Relaxed structures from a DFT study of interstitial H near the interface of pseudomorphic Al0.5Ga0.5N on GaN(0001)

They can include metastable forms and reference structures, such as a clean host or a free molecule. Learned potentials proposed many of the starting structures, and made any amorphous part.

A periodic cell (Al40Ga120HN160, charge -1), relaxed in HSE06:
321
Lattice="12.7344 0 0 0 11.0283 0 0 0 25.6158" pbc="T T T"
N 3.184 1.839 0.697
N 6.369 1.843 0.73
N 9.548 1.84 0.685
N 12.732 1.84 0.742
N 1.59 4.599 0.697
N 4.787 4.605 0.744
N 7.957 4.597 0.686
N 11.133 4.604 0.747
N 3.188 7.354 0.731
N 6.367 7.356 0.686
N 9.551 7.358 0.731
N 12.73 7.351 0.687
N 1.593 10.1 0.747
N 4.773 10.111 0.686
N 7.96 10.114 0.729
N 11.139 10.11 0.685
Ga 1.596 0.919 1.343
Ga 4.771 0.919 1.333
Ga 7.963 0.926 1.344
Ga 11.136 0.918 1.333
Ga 0 3.684 1.343
Ga 3.183 3.679 1.329
Ga 6.374 3.682 1.349
Ga 9.543 3.676 1.336
Ga 1.587 6.434 1.333
Ga 4.782 6.441 1.349
Ga 7.954 6.433 1.331
Ga 11.145 6.441 1.35
Ga 3.19 9.192 1.349
Ga 6.362 9.192 1.331
Ga 9.555 9.197 1.344
Ga 12.727 9.186 1.335
N 1.593 0.922 3.307
N 4.775 0.92 3.3
N 7.96 0.922 3.305
N 11.138 0.919 3.3
N 0 3.681 3.307
N 3.183 3.678 3.299
N 6.37 3.679 3.31
N 9.546 3.676 3.302
N 1.589 6.437 3.3
N 4.778 6.439 3.31
N 7.957 6.435 3.298
N 11.143 6.439 3.311
N 3.187 9.193 3.31
N 6.365 9.192 3.297
N 9.551 9.194 3.306
N 12.729 9.191 3.302
Ga 3.184 1.841 3.929
Ga 6.366 1.84 3.929
Ga 9.55 1.84 3.933
Ga 12.733 1.84 3.925
Ga 1.592 4.598 3.929
Ga 4.774 4.597 3.927
Ga 7.959 4.598 3.934
Ga 11.141 4.597 3.927
Ga 0 7.355 3.934
Ga 3.182 7.354 3.931
Ga 6.368 7.356 3.932
Ga 9.548 7.355 3.929
Ga 1.59 10.111 3.926
Ga 4.777 10.112 3.933
Ga 7.957 10.112 3.928
Ga 11.142 10.112 3.933
N 3.184 1.841 5.892
N 6.367 1.84 5.892
N 9.55 1.84 5.894
N 12.733 1.84 5.89
N 1.592 4.598 5.892
N 4.775 4.598 5.891
N 7.959 4.598 5.894
N 11.141 4.598 5.891
N 0 7.354 5.895
N 3.183 7.354 5.893
N 6.367 7.355 5.893
N 9.549 7.355 5.891
N 1.591 10.111 5.89
N 4.776 10.112 5.894
N 7.958 10.112 5.891
N 11.142 10.112 5.894
Ga 1.591 0.921 6.519
Ga 4.775 0.922 6.521
Ga 7.958 0.921 6.522
Ga 11.142 0.922 6.521
Ga -0.001 3.678 6.52
Ga 3.183 3.679 6.52
Ga 6.366 3.678 6.522
Ga 9.55 3.679 6.522
Ga 1.592 6.435 6.522
Ga 4.775 6.435 6.522
Ga 7.959 6.436 6.523
Ga 11.141 6.435 6.521
Ga 0 9.193 6.522
Ga 3.182 9.193 6.521
Ga 6.367 9.193 6.522
Ga 9.549 9.193 6.522
N 1.591 0.921 8.481
N 4.775 0.921 8.48
N 7.958 0.921 8.483
N 11.142 0.921 8.48
N 3.183 3.679 8.479
N 6.366 3.678 8.482
N 9.55 3.679 8.48
N 12.733 3.678 8.481
N 1.591 6.436 8.48
N 4.775 6.435 8.482
N 7.958 6.436 8.481
N 11.141 6.435 8.482
N -0.001 9.193 8.48
N 3.183 9.192 8.482
N 6.367 9.192 8.48
N 9.549 9.192 8.483
Ga 3.184 1.841 9.111
Ga 6.365 1.84 9.115
Ga 9.551 1.841 9.112
Ga 12.732 1.84 9.114
Ga 1.592 4.598 9.112
Ga 4.774 4.597 9.115
Ga 7.959 4.598 9.113
Ga 11.141 4.597 9.114
Ga 0 7.355 9.112
Ga 3.182 7.354 9.114
Ga 6.368 7.355 9.113
Ga 9.549 7.354 9.116
Ga 1.59 10.111 9.114
Ga 4.776 10.112 9.112
Ga 7.957 10.111 9.116
Ga 11.143 10.112 9.112
N 3.185 1.842 11.067
N 6.364 1.839 11.073
N 9.552 1.842 11.068
N 12.731 1.839 11.072
N 1.593 4.599 11.067
N 4.773 4.596 11.073
N 7.96 4.599 11.068
N 11.139 4.596 11.073
N 0.001 7.356 11.067
N 3.181 7.353 11.073
N 6.369 7.355 11.069
N 9.547 7.353 11.074
N 1.589 10.11 11.072
N 4.778 10.113 11.067
N 7.956 10.11 11.074
N 11.143 10.112 11.068
Ga 1.593 0.922 11.7
Ga 4.773 0.92 11.712
Ga 7.96 0.922 11.702
Ga 11.139 0.92 11.713
Ga 0.001 3.68 11.701
Ga 3.181 3.678 11.712
Ga 6.369 3.68 11.702
Ga 9.547 3.678 11.713
Ga 1.589 6.435 11.713
Ga 4.777 6.437 11.703
Ga 7.956 6.434 11.716
Ga 11.143 6.437 11.702
Ga 3.185 9.194 11.7
Ga 6.364 9.19 11.714
Ga 9.551 9.193 11.703
Ga 12.731 9.191 11.711
N 1.622 0.939 13.65
N 3.214 9.211 13.65
N 4.746 0.903 13.675
N 7.989 0.938 13.652
N 11.11 0.903 13.675
N 0.03 3.697 13.651
N 3.154 3.662 13.674
N 6.399 3.697 13.652
N 9.519 3.662 13.676
N 1.561 6.421 13.676
N 7.928 6.417 13.68
N 4.806 6.454 13.653
N 11.172 6.454 13.652
N 6.337 9.174 13.678
N 9.58 9.208 13.654
N 12.703 9.175 13.673
Ga 0.001 1.842 14.273
Al 3.182 1.84 14.259
Ga 6.371 1.843 14.276
Al 9.547 1.841 14.261
Al 1.59 4.598 14.26
Ga 4.779 4.6 14.277
Al 7.958 4.596 14.267
Ga 11.144 4.6 14.277
Ga 3.188 7.358 14.277
Al 6.366 7.353 14.267
Ga 9.553 7.355 14.281
Al 12.731 7.356 14.263
Ga 1.594 10.113 14.274
Al 4.774 10.109 14.261
Ga 7.961 10.113 14.278
Al 11.14 10.109 14.261
N 3.153 1.822 16.147
N 1.56 4.583 16.148
N 9.513 1.825 16.151
N 0.025 1.856 16.222
N 6.399 1.86 16.226
N 4.807 4.616 16.227
N 7.928 4.578 16.16
N 11.17 4.616 16.227
N 6.335 7.334 16.159
N 12.698 7.34 16.153
N 3.216 7.376 16.228
N 9.58 7.368 16.235
N 1.62 10.128 16.224
N 4.744 10.089 16.151
N 7.987 10.127 16.232
N 11.108 10.087 16.15
Al 1.597 0.925 16.793
Ga 4.771 0.914 16.795
Al 7.964 0.925 16.8
Ga 11.125 0.912 16.793
Al 0.005 3.683 16.794
Ga 3.175 3.675 16.799
Al 6.372 3.683 16.807
Ga 9.545 3.674 16.814
Ga 1.582 6.439 16.797
Al 4.779 6.438 16.807
Ga 7.95 6.428 16.812
Al 11.15 6.437 16.809
Al 3.187 9.2 16.806
Ga 6.357 9.185 16.808
Al 9.556 9.193 16.803
Ga 12.727 9.191 16.811
N 1.626 0.948 18.673
N 4.758 0.895 18.738
N 7.99 0.938 18.69
N 11.089 0.891 18.734
N 0.038 3.699 18.674
N 3.152 3.663 18.743
N 6.399 3.699 18.697
N 1.56 6.439 18.74
N 4.806 6.454 18.697
N 11.182 6.451 18.7
N 3.214 9.223 18.695
N 9.581 9.204 18.693
N 9.526 3.661 18.767
N 7.928 6.413 18.766
N 6.336 9.169 18.763
N 12.705 9.185 18.764
Al 3.191 1.833 19.31
Ga 6.374 1.844 19.337
Al 9.542 1.835 19.333
Ga 12.724 1.836 19.307
Al 1.588 4.614 19.312
Al 7.956 4.589 19.343
Al 6.359 7.345 19.34
Ga 3.19 7.37 19.34
Ga 9.563 7.351 19.343
Al 12.731 7.362 19.339
Al 4.771 10.109 19.335
Ga 7.967 10.113 19.338
Al 11.132 10.107 19.334
Ga 4.772 4.597 19.36
Ga 11.174 4.592 19.367
Ga 1.601 10.144 19.366
N 3.222 1.789 21.166
N 9.496 1.818 21.223
N 12.67 1.806 21.22
N 7.931 4.57 21.233
N 1.565 4.665 21.168
N 6.334 7.326 21.23
N 12.697 7.361 21.229
N 4.753 10.085 21.226
N 11.091 10.075 21.223
N 6.408 1.857 21.295
N 4.791 4.608 21.311
N 11.217 4.593 21.319
N 3.22 7.4 21.298
N 9.585 7.356 21.301
N 7.989 10.122 21.298
N 1.623 10.184 21.318
Ga 11.106 0.901 21.849
Ga 4.778 0.912 21.854
Al 7.962 0.923 21.866
Al 1.589 1.083 21.909
Al 0.137 3.6 21.91
Ga 3.081 3.623 21.892
Al 6.362 3.683 21.866
Ga 9.569 3.672 21.864
Al 4.771 6.43 21.867
Ga 7.95 6.419 21.866
Al 11.167 6.421 21.869
Ga 1.584 6.455 21.854
Ga 0.001 9.218 21.865
Al 3.18 9.226 21.869
Ga 6.356 9.178 21.865
Al 9.556 9.181 21.866
H 1.563 2.745 22.503
N 1.626 0.899 23.825
N 4.741 0.903 23.825
N 7.993 0.941 23.765
N 11.106 0.901 23.822
N 6.408 3.699 23.766
N 9.511 3.658 23.829
N 12.731 3.721 23.825
N 1.558 6.416 23.825
N 7.925 6.416 23.829
N 4.816 6.462 23.766
N 11.172 6.461 23.768
N 3.222 9.208 23.769
N 6.334 9.175 23.828
N 9.583 9.213 23.765
N 12.695 9.167 23.831
N 3.186 3.681 23.875
Ga 0.011 1.848 24.396
Al 3.174 1.844 24.406
Ga 6.369 1.845 24.386
Al 9.55 1.839 24.395
Al 1.589 4.59 24.405
Ga 4.794 4.609 24.396
Al 7.956 4.593 24.396
Ga 11.132 4.608 24.4
Al 12.729 7.349 24.395
Ga 3.19 7.354 24.385
Al 6.364 7.355 24.397
Ga 9.556 7.36 24.387
Ga 1.595 10.098 24.401
Al 4.769 10.112 24.396
Ga 7.964 10.117 24.386
Al 11.141 10.112 24.395

A periodic cell (Al80Ga240HN320, charge +1), relaxed in HSE06:
641
Lattice="12.7344 11.0283 0 -12.7344 11.0283 0 0 0 25.6158" pbc="T T T"
N 0.003 1.84 0.732
N -4.779 4.594 0.68
N -1.592 4.596 0.727
N 1.577 4.601 0.728
N 6.361 7.35 0.68
N -6.37 7.351 0.68
N -3.183 7.353 0.726
N -0.003 7.352 0.683
N 3.183 7.351 0.731
N -11.143 10.111 0.727
N -7.962 10.108 0.683
N -4.775 10.111 0.726
N -1.596 10.109 0.68
N 1.593 10.11 0.725
N 4.772 10.107 0.68
N 7.959 10.11 0.725
N 11.139 10.108 0.681
N -9.554 12.852 0.728
N -6.369 12.868 0.731
N -3.188 12.865 0.68
N 0 12.867 0.724
N 3.18 12.865 0.679
N 6.368 12.867 0.724
N 9.548 12.865 0.681
N -4.781 15.621 0.68
N -1.592 15.624 0.724
N 1.588 15.622 0.68
N 4.776 15.625 0.724
N -3.184 18.381 0.725
N -0.004 18.379 0.68
N 3.184 18.382 0.725
N 4.78 4.599 0.756
Ga -3.193 3.673 1.338
Ga -4.782 6.43 1.336
Ga -6.372 9.185 1.338
Ga -3.18 9.194 1.35
Ga -0.008 9.191 1.337
Ga 6.361 9.189 1.336
Ga 9.554 9.193 1.349
Ga -1.598 11.945 1.335
Ga 4.769 11.945 1.335
Ga 11.134 11.943 1.339
Ga 1.596 11.951 1.348
Ga 7.962 11.95 1.349
Ga -3.189 14.701 1.336
Ga 0.004 14.707 1.348
Ga 3.177 14.701 1.334
Ga 6.37 14.707 1.348
Ga -4.782 17.459 1.337
Ga -1.589 17.464 1.349
Ga 1.585 17.458 1.335
Ga 4.779 17.464 1.349
Ga -0.008 20.213 1.338
Ga -0.009 3.675 1.374
Ga 3.176 3.672 1.364
Ga -1.589 6.437 1.353
Ga 1.582 6.443 1.361
Ga 4.78 6.444 1.368
Ga -9.547 9.191 1.352
Ga 3.187 9.196 1.352
Ga -11.148 11.941 1.374
Ga -7.956 11.935 1.361
Ga -4.77 11.949 1.352
Ga -6.356 14.705 1.368
N -3.187 3.675 3.297
N -0.003 3.675 3.321
N 3.18 3.675 3.315
N -4.778 6.432 3.295
N -1.591 6.434 3.307
N 1.588 6.436 3.312
N 4.775 6.436 3.316
N -9.55 9.192 3.306
N -6.37 9.189 3.297
N -3.183 9.191 3.304
N -0.004 9.19 3.297
N 3.184 9.191 3.306
N 6.364 9.189 3.296
N 9.551 9.191 3.303
N -11.146 11.946 3.321
N -7.959 11.944 3.312
N -4.775 11.948 3.306
N -1.595 11.947 3.295
N 1.592 11.948 3.303
N 4.772 11.946 3.294
N 7.959 11.948 3.303
N 11.139 11.946 3.298
N -6.365 14.704 3.316
N -3.187 14.704 3.296
N 0 14.706 3.302
N 3.18 14.703 3.294
N 6.367 14.705 3.302
N -4.78 17.46 3.296
N -1.592 17.462 3.303
N 1.588 17.46 3.295
N 4.776 17.463 3.303
N -0.003 20.217 3.297
Ga -0.006 1.835 3.946
Ga -4.777 4.596 3.936
Ga -1.599 4.596 3.941
Ga 1.589 4.597 3.949
Ga 4.775 4.596 3.945
Ga -6.368 7.351 3.936
Ga -3.187 7.352 3.933
Ga -0.004 7.356 3.944
Ga 3.182 7.356 3.945
Ga 6.369 7.355 3.942
Ga -11.146 10.104 3.941
Ga -7.959 10.105 3.944
Ga -4.778 10.108 3.934
Ga -1.593 10.111 3.936
Ga 1.589 10.11 3.934
Ga 4.775 10.111 3.937
Ga 7.957 10.109 3.932
Ga 11.142 10.109 3.937
Ga -9.551 12.864 3.949
Ga -6.366 12.864 3.945
Ga -3.183 12.867 3.937
Ga -0.002 12.866 3.931
Ga 3.183 12.867 3.934
Ga 6.364 12.866 3.931
Ga 9.549 12.867 3.937
Ga -4.773 15.625 3.942
Ga -1.593 15.623 3.932
Ga 1.591 15.624 3.934
Ga 4.773 15.622 3.931
Ga -3.186 18.38 3.933
Ga -0.001 18.38 3.936
Ga 3.181 18.379 3.933
N -0.003 1.837 5.901
N -4.777 4.595 5.893
N -1.595 4.596 5.897
N 1.59 4.596 5.903
N 4.774 4.595 5.901
N -6.368 7.352 5.893
N -3.186 7.352 5.892
N -0.002 7.353 5.899
N 3.182 7.353 5.9
N 6.367 7.353 5.897
N -11.144 10.108 5.897
N -7.96 10.108 5.899
N -4.777 10.109 5.893
N -1.593 10.11 5.893
N 1.59 10.109 5.892
N 4.774 10.11 5.894
N 7.957 10.109 5.891
N 11.141 10.109 5.894
N -9.552 12.866 5.903
N -6.368 12.866 5.9
N -3.185 12.867 5.894
N -0.002 12.866 5.89
N 3.182 12.867 5.891
N 6.365 12.866 5.89
N 9.55 12.866 5.894
N -4.776 15.624 5.897
N -1.594 15.623 5.89
N 1.591 15.623 5.891
N 4.773 15.623 5.889
N -3.185 18.38 5.891
N -0.001 18.38 5.893
N 3.182 18.38 5.891
Ga -3.187 3.676 6.528
Ga -0.003 3.676 6.533
Ga 3.182 3.676 6.534
Ga -4.777 6.433 6.526
Ga -1.595 6.434 6.53
Ga 1.59 6.435 6.533
Ga 4.774 6.434 6.532
Ga -9.553 9.188 6.53
Ga -6.367 9.189 6.528
Ga -3.185 9.19 6.526
Ga -0.001 9.192 6.528
Ga 3.182 9.192 6.529
Ga 6.366 9.192 6.527
Ga 9.549 9.19 6.525
Ga -11.145 11.945 6.533
Ga -7.959 11.946 6.533
Ga -4.776 11.946 6.529
Ga -1.592 11.948 6.525
Ga 1.59 11.948 6.524
Ga 4.774 11.948 6.525
Ga 7.956 11.947 6.525
Ga 11.139 11.946 6.53
Ga -6.368 14.704 6.532
Ga -3.183 14.705 6.527
Ga -0.001 14.704 6.524
Ga 3.182 14.705 6.524
Ga 6.365 14.704 6.524
Ga -4.775 17.462 6.529
Ga -1.593 17.461 6.525
Ga 1.591 17.461 6.525
Ga 4.773 17.46 6.525
Ga -0.002 20.217 6.528
N -3.185 3.676 8.485
N -0.002 3.676 8.492
N 3.182 3.676 8.491
N -4.777 6.433 8.483
N -1.594 6.433 8.489
N 1.59 6.434 8.49
N 4.774 6.433 8.492
N -9.553 9.189 8.489
N -6.368 9.19 8.485
N -3.185 9.19 8.485
N -0.001 9.191 8.485
N 3.182 9.191 8.488
N 6.366 9.191 8.484
N 9.549 9.19 8.485
N -11.144 11.947 8.492
N -7.96 11.947 8.49
N -4.777 11.947 8.489
N -1.593 11.948 8.482
N 1.59 11.948 8.484
N 4.774 11.948 8.482
N 7.957 11.947 8.485
N 11.141 11.947 8.487
N -6.369 14.704 8.492
N -3.184 14.705 8.484
N -0.001 14.704 8.484
N 3.182 14.705 8.481
N 6.365 14.704 8.484
N -4.776 17.462 8.486
N -1.593 17.461 8.484
N 1.591 17.461 8.482
N 4.774 17.461 8.484
N -0.001 20.218 8.485
Ga -0.003 1.837 9.123
Ga -4.777 4.596 9.115
Ga -1.596 4.595 9.121
Ga 1.591 4.596 9.121
Ga 4.773 4.595 9.123
Ga -6.368 7.352 9.115
Ga -3.187 7.352 9.118
Ga -0.001 7.354 9.118
Ga 3.181 7.353 9.122
Ga 6.367 7.354 9.117
Ga -11.146 10.107 9.121
Ga -7.959 10.109 9.118
Ga -4.777 10.108 9.118
Ga -1.593 10.111 9.115
Ga 1.589 10.111 9.118
Ga 4.775 10.112 9.115
Ga 7.957 10.109 9.117
Ga 11.142 10.109 9.116
Ga -9.551 12.867 9.121
Ga -6.369 12.865 9.122
Ga -3.183 12.867 9.115
Ga -0.002 12.866 9.117
Ga 3.183 12.868 9.114
Ga 6.364 12.866 9.117
Ga 9.549 12.867 9.116
Ga -4.775 15.624 9.117
Ga -1.593 15.623 9.117
Ga 1.592 15.624 9.114
Ga 4.773 15.622 9.117
Ga -3.185 18.38 9.117
Ga 0 18.38 9.115
Ga 3.181 18.378 9.118
N -0.004 1.837 11.085
N -4.775 4.597 11.072
N -1.596 4.593 11.082
N 1.593 4.596 11.081
N 4.771 4.594 11.086
N -6.367 7.353 11.072
N -3.189 7.351 11.078
N 0.001 7.354 11.076
N 3.18 7.351 11.085
N 6.368 7.354 11.076
N -11.147 10.108 11.082
N -7.958 10.11 11.076
N -4.779 10.107 11.079
N -1.591 10.111 11.073
N 1.588 10.109 11.078
N 4.777 10.112 11.072
N 7.956 10.108 11.078
N 11.143 10.11 11.073
N -9.55 12.868 11.081
N -6.371 12.865 11.085
N -3.182 12.868 11.072
N -0.004 12.865 11.077
N 3.184 12.868 11.072
N 6.363 12.865 11.077
N 9.551 12.868 11.073
N -4.774 15.624 11.076
N -1.595 15.622 11.077
N 1.593 15.624 11.072
N 4.771 15.622 11.077
N -3.186 18.38 11.078
N 0.001 18.381 11.072
N 3.18 18.377 11.078
Ga -3.189 3.674 11.713
Ga 0 3.678 11.707
Ga 3.18 3.675 11.72
Ga -4.78 6.431 11.714
Ga -1.593 6.435 11.702
Ga 1.587 6.433 11.717
Ga 4.777 6.435 11.706
Ga -9.55 9.188 11.702
Ga -6.37 9.187 11.713
Ga -3.183 9.191 11.703
Ga -0.004 9.191 11.713
Ga 3.184 9.195 11.701
Ga 6.364 9.192 11.713
Ga 9.551 9.191 11.703
Ga -11.142 11.947 11.707
Ga -7.963 11.945 11.717
Ga -4.772 11.947 11.701
Ga -1.594 11.946 11.713
Ga 4.772 11.948 11.713
Ga 7.958 11.949 11.703
Ga 11.137 11.945 11.713
Ga 1.593 11.95 11.703
Ga -6.366 14.706 11.706
Ga -3.185 14.703 11.713
Ga 0.001 14.706 11.702
Ga 3.18 14.703 11.713
Ga 6.367 14.705 11.703
Ga -4.777 17.461 11.712
Ga -1.59 17.462 11.702
Ga 1.588 17.459 11.713
Ga 4.776 17.461 11.703
Ga -0.005 20.215 11.713
N -3.217 3.659 13.681
N 0.031 3.696 13.667
N 3.153 3.659 13.696
N -4.807 6.416 13.682
N 1.56 6.415 13.69
N -1.564 6.453 13.657
N 4.807 6.451 13.666
N -9.521 9.205 13.657
N -6.397 9.171 13.681
N -3.153 9.208 13.659
N -0.031 9.176 13.681
N 3.213 9.213 13.657
N 6.336 9.176 13.681
N 9.58 9.208 13.658
N -7.991 11.929 13.69
N -1.621 11.931 13.682
N 4.744 11.932 13.682
N 11.109 11.929 13.681
N -11.111 11.965 13.667
N -4.742 11.964 13.657
N 1.622 11.967 13.658
N 7.988 11.966 13.658
N -6.337 14.724 13.666
N -3.212 14.687 13.681
N 0.031 14.722 13.658
N 3.153 14.687 13.682
N 6.396 14.722 13.658
N -4.804 17.446 13.68
N 1.561 17.443 13.682
N -1.561 17.479 13.658
N 4.805 17.478 13.658
N -0.032 20.2 13.682
Ga -0.004 1.837 14.268
Al -4.78 4.595 14.261
Ga -1.597 4.6 14.27
Al 1.589 4.596 14.267
Ga 4.778 4.598 14.277
Al -6.369 7.35 14.261
Ga -3.185 7.355 14.274
Al -0.007 7.356 14.257
Ga 3.185 7.361 14.266
Al 6.371 7.356 14.256
Ga -11.141 10.104 14.27
Al -7.96 10.102 14.257
Ga -4.773 10.109 14.273
Al -1.594 10.111 14.261
Ga 1.593 10.114 14.273
Al 4.774 10.113 14.26
Ga 7.961 10.113 14.274
Al 11.14 10.108 14.261
Al -9.552 12.865 14.267
Ga -6.36 12.864 14.266
Al -3.183 12.866 14.26
Ga 0.002 12.869 14.274
Al 3.182 12.867 14.262
Ga 6.368 12.869 14.275
Al 9.547 12.866 14.26
Al -4.77 15.626 14.256
Ga -1.587 15.625 14.273
Al 1.591 15.622 14.262
Ga 4.776 15.624 14.275
Ga -3.179 18.383 14.274
Al -0.001 18.378 14.261
Ga 3.185 18.378 14.274
N 0.022 1.852 16.226
N -4.81 4.577 16.159
N -1.57 4.615 16.229
N 1.563 4.576 16.181
N -6.4 7.331 16.159
N -0.039 7.339 16.154
N 6.342 7.34 16.152
N -3.158 7.37 16.234
N 3.212 7.378 16.226
N -11.115 10.119 16.229
N -7.991 10.083 16.154
N -4.747 10.124 16.234
N -1.626 10.093 16.159
N 1.619 10.129 16.234
N 4.744 10.094 16.158
N 7.989 10.129 16.233
N 11.11 10.09 16.159
N -3.214 12.849 16.158
N 3.151 12.849 16.159
N 9.517 12.849 16.159
N -9.583 12.852 16.181
N -6.332 12.879 16.226
N 0.029 12.884 16.234
N 6.395 12.884 16.234
N -4.8 15.609 16.152
N -1.56 15.641 16.233
N 1.56 15.605 16.159
N 4.803 15.64 16.234
N -3.153 18.398 16.234
N -0.032 18.36 16.159
N 3.212 18.395 16.234
N 4.803 4.612 16.257
Ga -3.199 3.671 16.799
Al -0.014 3.673 16.777
Ga 3.176 3.672 16.798
Ga -4.786 6.427 16.801
Al -1.591 6.439 16.794
Ga 1.579 6.451 16.779
Al 4.784 6.459 16.773
Al -9.546 9.188 16.794
Ga -6.373 9.179 16.799
Al -3.178 9.193 16.796
Ga -0.012 9.192 16.799
Al 3.188 9.204 16.793
Ga 6.361 9.193 16.798
Al 9.555 9.194 16.796
Al -11.153 11.938 16.777
Ga -7.951 11.928 16.779
Al -4.763 11.947 16.793
Ga -1.599 11.944 16.801
Ga 4.766 11.946 16.801
Ga 11.126 11.939 16.798
Al 1.597 11.954 16.797
Al 7.962 11.953 16.797
Al -6.342 14.701 16.773
Ga -3.185 14.699 16.798
Al 0.007 14.708 16.797
Ga 3.174 14.7 16.802
Al 6.37 14.708 16.797
Ga -4.78 17.46 16.797
Al -1.585 17.464 16.796
Ga 1.583 17.454 16.801
Al 4.78 17.462 16.797
Ga -0.012 20.209 16.798
N 0.006 3.688 18.67
N 1.552 6.444 18.738
N -1.559 6.454 18.692
N 4.816 6.489 18.668
N -9.517 9.208 18.692
N -3.149 9.21 18.692
N 3.217 9.216 18.691
N 9.584 9.211 18.692
N -11.13 11.947 18.67
N -7.971 11.909 18.738
N -4.738 11.965 18.691
N 1.626 11.969 18.693
N 7.992 11.97 18.692
N -6.3 14.714 18.668
N 0.037 14.724 18.693
N 6.399 14.725 18.693
N -1.558 17.48 18.692
N 4.809 17.48 18.693
N -3.222 3.658 18.76
N -4.807 6.413 18.762
N -6.394 9.166 18.761
N -0.034 9.18 18.76
N 6.338 9.182 18.759
N -1.623 11.931 18.762
N 4.743 11.932 18.762
N 11.108 11.928 18.761
N -3.206 14.685 18.759
N 3.152 14.687 18.762
N -4.807 17.445 18.76
N 1.56 17.443 18.762
N -0.036 20.195 18.76
N 3.154 3.66 18.854
Ga 4.884 4.659 19.235
Ga -0.002 1.838 19.325
Al -4.786 4.592 19.331
Ga -1.605 4.603 19.33
Al 1.503 4.641 19.251
Al -6.372 7.344 19.331
Ga -3.18 7.359 19.331
Al -0.017 7.366 19.328
Ga 3.188 7.372 19.323
Al 6.375 7.37 19.327
Ga -11.142 10.095 19.33
Al -7.957 10.088 19.328
Ga -4.765 10.111 19.33
Al -1.6 10.111 19.33
Ga 1.598 10.121 19.331
Al 4.771 10.113 19.329
Ga 7.97 10.12 19.331
Al 11.135 10.104 19.33
Al -9.557 12.768 19.251
Ga -6.349 12.862 19.323
Al -3.185 12.863 19.329
Ga 0.009 12.873 19.331
Al 3.178 12.866 19.331
Ga 6.374 12.873 19.332
Al 9.541 12.864 19.33
Al -4.757 15.623 19.327
Ga -1.577 15.628 19.331
Al 1.588 15.62 19.331
Ga 4.782 15.627 19.332
Ga -3.171 18.388 19.33
Al -0.007 18.373 19.331
Ga 3.192 18.38 19.331
Ga 3.192 3.682 21.112
N -4.81 4.575 21.224
N 1.528 4.595 21.165
N 4.834 4.63 21.23
N -6.403 7.332 21.224
N -0.033 7.331 21.223
N 6.331 7.333 21.22
N -7.994 10.092 21.223
N -1.628 10.09 21.224
N 4.74 10.088 21.223
N 11.109 10.091 21.223
N -9.584 12.812 21.165
N -3.221 12.847 21.223
N 3.148 12.846 21.224
N 9.518 12.847 21.224
N -4.811 15.603 21.22
N 1.557 15.604 21.224
N -0.035 18.361 21.224
N 0.036 1.86 21.288
N -1.559 4.612 21.292
N -3.153 7.37 21.293
N 3.212 7.366 21.287
N -11.112 10.131 21.292
N -4.746 10.128 21.293
N 1.622 10.126 21.292
N 7.99 10.128 21.293
N -6.342 12.886 21.287
N 0.03 12.884 21.293
N 6.398 12.884 21.293
N -1.561 15.642 21.293
N 4.805 15.641 21.294
N -3.154 18.399 21.292
N 3.214 18.399 21.293
Ga -3.197 3.67 21.863
Al 0.001 3.676 21.864
Ga -4.786 6.427 21.863
Al -1.589 6.438 21.864
Ga 1.582 6.438 21.866
Al 4.78 6.447 21.86
Al -9.546 9.192 21.864
Ga -6.376 9.182 21.863
Al -3.179 9.194 21.864
Ga -0.012 9.189 21.863
Al 3.188 9.197 21.863
Ga 6.358 9.19 21.862
Al 9.556 9.195 21.864
Al -11.143 11.949 21.864
Ga -7.961 11.938 21.866
Al -4.768 11.949 21.863
Ga -1.601 11.943 21.863
Ga 4.765 11.944 21.862
Ga 11.13 11.941 21.863
Al 1.597 11.952 21.864
Al 7.964 11.952 21.864
Al -6.354 14.703 21.86
Ga -3.19 14.698 21.862
Al 0.006 14.708 21.864
Ga 3.173 14.699 21.863
Al 6.371 14.708 21.864
Ga -4.783 17.458 21.861
Al -1.586 17.465 21.864
Ga 1.582 17.455 21.863
Al 4.78 17.464 21.864
Ga -0.012 20.211 21.863
H 3.089 3.626 23.044
N -3.218 3.657 23.821
N 0.042 3.702 23.76
N -4.81 6.414 23.821
N 1.555 6.408 23.823
N 4.808 6.447 23.755
N -1.557 6.454 23.759
N -9.516 9.212 23.759
N -6.401 9.171 23.821
N -3.15 9.212 23.759
N -0.035 9.172 23.82
N 3.218 9.205 23.758
N 6.332 9.171 23.82
N 9.586 9.212 23.759
N -8 11.93 23.823
N -1.628 11.929 23.82
N 4.741 11.927 23.82
N 11.113 11.931 23.821
N -11.1 11.972 23.76
N -4.746 11.971 23.758
N 1.626 11.967 23.759
N 7.995 11.968 23.759
N -6.34 14.727 23.755
N -3.22 14.685 23.82
N 0.034 14.725 23.759
N 3.149 14.685 23.821
N 6.402 14.724 23.759
N -4.812 17.442 23.819
N 1.557 17.442 23.821
N -1.558 17.482 23.758
N 4.81 17.482 23.759
N -0.035 20.2 23.821
N 3.14 3.653 24.048
Ga 0.005 1.842 24.398
Al -4.782 4.593 24.398
Ga -1.596 4.601 24.392
Ga 4.824 4.624 24.44
Al -6.372 7.348 24.398
Ga -3.181 7.357 24.391
Al -0.01 7.357 24.401
Ga 3.187 7.357 24.398
Al 6.366 7.355 24.399
Ga -11.141 10.105 24.392
Al -7.961 10.099 24.401
Ga -4.771 10.113 24.391
Al -1.598 10.109 24.398
Ga 1.596 10.114 24.39
Al 4.771 10.108 24.398
Ga 7.964 10.114 24.39
Al 11.138 10.108 24.399
Ga -6.362 12.869 24.398
Al -3.188 12.865 24.398
Ga 0.005 12.87 24.389
Al 3.179 12.865 24.397
Ga 6.372 12.87 24.389
Al 9.546 12.864 24.399
Al -4.775 15.623 24.399
Ga -1.586 15.627 24.389
Al 1.588 15.621 24.397
Ga 4.78 15.626 24.389
Ga -3.178 18.385 24.39
Al -0.005 18.377 24.398
Ga 3.188 18.381 24.39
Al 1.533 4.624 24.471
Al -9.556 12.803 24.471
